According to DFT (r2SCAN), Ta3Mg [P4/mmm] has a lowest optical phonon frequency at Γ (imaginary shown as negative) of 103.7 cm⁻¹.

At the DFT (r2SCAN) level, Cd₄Hg₂STe₅ [P3m1] (ε_biax = +1% in the (0001) plane) shows a strain energy of 1.338 meV/atom and an average in-plane stress (tensile positive) of 0.665 GPa.

At the DFT-PBEsol level, Mn₃Ni₂ [Immm] (remark: without LO-TO splitting) shows a highest optical phonon frequency at Γ of 324 cm⁻¹.

At the MACE-MPA-0 (machine-learned potential) level, LaCuAlSi₂ [I-4m2] shows an E_f of -0.5 eV/atom.

At the SevenNet-0 (machine-learned potential) level, ordered MgS₀.₈Te₀.₂ [I-4m2] shows an E_f of -1.3 eV/atom.

According to DFT (LDA), AlGaSe₅ [I-4] has a cell volume per atom of 23 Å^3/atom.

According to DFT-PBEsol, TiCr₅ [C2/m] has a Debye temperature (elastic) of 528.3 K.

At the DFT-PBEsol level, CaAgBi [F-43m] shows an E_f of -0.6 eV/atom.